Formula	System	Method	Remark	Result
host-network oxygen near the interface of a-InGaZnO$_{4}$ covered by a-SiO$_{2}$ (model 2)	2.9 Å into the amorphous SiO2 from interface 1, total charge +1, reaction: O-H → H on another O, sought towards the channel's middle	r2SCAN + harmonic transition-state theory	one path at one site in one model; may include a change elsewhere in the stack; more than one step, with one saddle converged; only H's modes are counted, with one too many at the saddle; no tunnelling; not checked against measurements	KIE (k$_{H}$/k$_{D}$) of the forward reaction at 125 °C 0.9; KIE (k$_{H}$/k$_{D}$) of the forward reaction at 400 °C 0.9; hydrogen-to-deuterium isotope effect on the backward reaction rate at 125 °C 1.1; hydrogen-to-deuterium isotope effect on the backward reaction rate at 400 °C 1.1
β-Si$_{3}$N$_{4}$(0001) (6.0 NH$_{2}$/nm², 6.0 NH/nm²)	surface N atom (bonded to 2 H and Si, and to Hf of the adsorbate; donating 2 H bonds to N; level with the adsorbate-free surface's top heavy atom) beside intact adsorbed HfBr4, coverage = 0.67/nm2	r2SCAN on r2SCAN+rVV10 geometries	-	ground-state QTAIM charge of N -1.69 e; atoms-in-molecules (AIM) charge on N with the core vacancy present and its charge counted -1.48 e
4H-SiC (P63mc) with P on 2.08% of the Si sites (1.0×10²¹ cm⁻³)	periodic array of neutral dopants, site beside 4 C (quasi-cubic), at the undoped r2SCAN lattice, site symmetry 3m, no spin-orbit coupling	TASK on r2SCAN geometries	the same calculation in HSE06 missed its lab check; another form is close in energy, and other methods may prefer it	calculated doping-induced band gap change between the host-like band edges -0.029 eV
HfO$_{2}$:Ba (Pca2₁, 3.12% cation-site substitution, 1.56% of O sites vacant for charge balance)	film orientation (111), -1% biaxial strain, Hf$_{31}$BaO$_{63}$ simulation cell, one quasi-random structure	r2SCAN+rVV10	-	mean Born effective charge on Ba atoms 2.87 e; mean Born effective charge on Hf atoms 5.18 e; mean Born effective charge on O atoms -2.60 e